Simulation summary

* Sc₂ZrCo₉ [#166]: r2SCAN+SOC m_orb(Sc) for M ∥ c -0.021 Bohr magnetons, m_orb(Zr) for M ∥ c -0.028 Bohr magnetons, m_orb(Sc) for M ∥ a -0.015 Bohr magnetons
* Mn2Pd9Cu [P4/mmm]: r2SCAN+SOC m_orb(Mn) for M ∥ c 0.013 Bohr magnetons, m_orb(Mn) for M ∥ a 0.014 Bohr magnetons
* Ca2Mn2Si2C [I4/mmm]: r2SCAN+SOC m_orb(Mn) for M ∥ c 0.004 Bohr magnetons, m_orb(Si) for M ∥ c -0.002 Bohr magnetons, m_orb(C) for M ∥ c -0.004 Bohr magnetons, m_orb(Mn) for M ∥ a 0.006 Bohr magnetons, m_orb(Si) for M ∥ a -0.002 Bohr magnetons
* Ba3MgRu2O9 [P63/mmc]: r2SCAN+SOC m_orb(Ru) for M ∥ c -0.012 Bohr magnetons, m_orb(Ru) for M ∥ a -0.013 Bohr magnetons
* CrSiTe₃ [#148]: r2SCAN+SOC m_orb(Cr) for M ∥ c 0.006 Bohr magnetons, m_orb(Te) for M ∥ c 0.007 Bohr magnetons, m_orb(Te) for M ∥ a 0.015 Bohr magnetons
* MgMn₃Fe₃P₄ [#187]: r2SCAN+SOC m_orb(Mn) for M ∥ c 0.022 Bohr magnetons, m_orb(Fe) for M ∥ c 0.054 Bohr magnetons, Mn orbital moment for magnetization along [120] 0.022 Bohr magnetons, Fe orbital moment for magnetization along [120] 0.039 Bohr magnetons
* La₂MnSb₄ [#115]: r2SCAN+SOC m_orb(La) for M ∥ c -0.007 Bohr magnetons, m_orb(Mn) for M ∥ c 0.025 Bohr magnetons, m_orb(Mn) for M ∥ a 0.025 Bohr magnetons
* WMnPt₄ [#123]: r2SCAN+SOC m_orb(Mn) for M ∥ c 0.038 Bohr magnetons, m_orb(Mn) for M ∥ a 0.034 Bohr magnetons